Simulation summary

Formula & Case & Functional & Remark & IR intensity per cell with the field normal to the surface [km/mol] \\
\hline
α-cristobalite SiO2(101) with 4.9 single silanols per nm² & band of the C-H stretch of CH3 bonded to N (one mode per cell) at the reacting site after the step B-O-H* + Hf(NMe2)4 → B-O-Hf(NMe2)3* + HNMe2 (earlier: BCl3 binds at O-H and loses Cl as HCl, then H2O replaces the grafted group's Cl with OH, releasing HCl (twice)), 1.6 nm² cell & rev-vdW-DF2 & not checked against measurements; the product may have lower forms & 2.1 \\
NH$_2$/NH-terminated β-Si$_3$N$_4$(0001) (6.0 NH$_2$ nm⁻², 6.0 NH nm⁻²) & band of the wag of NH2 bonded to two Si (one mode per cell) at the reacting site after the step N-MoF5* + N2H4 → N-MoF4(NHNH2)* + HF (earlier: MoF6 binds at N-H and loses F as HF; one surface proton had also moved), A$_{cell}$ = 1.5 nm² & rev-vdW-DF2 & not checked against measurements; the product may have lower forms & 13 \\